formula & symmetry & theory & remark & magnetic moment [μB/atom] \\
\hline
BaZr(AsO$_4$)$_2$ & P-3m1 & r2SCAN & - & 0.00 \\
cesium hexabromopalladate(IV) & P-3m1 & optB86b-vdW & - & 0.00 \\
h-TiAl$_2$ & - & PBE & - & 0.00 \\
TiVAlB$_6$ & R3m & PBE & - & 0.00 \\
Na$_2$La$_2$ZnO$_5$ & P3m1 & HSE06 & - & 0.00 \\
SrCa$_3$MnO$_5$ & Cm & r²SCAN+U & the magnetic order is undecided & 0.50 \\
NaRe$_2$ON$_3$ & Pm & r2SCAN & - & 0.00 \\
Ra2ZrTiO6 & P4mm & r²SCANh & - & 0.00 \\
K$_2$Ag(CN)$_2$ & P-1 & r2SCAN & - & 0.00 \\
Eu9O6N2Cl2 & R-3m & PBE & - & 3.21 \\
Na$_4$FeO$_2$F$_3$ & R-3m & r²SCAN+U & the magnetic order is undecided & 0.50 \\
Ag$_2$HgSnS$_4$ & I-4 & PBE & - & 0.00 \\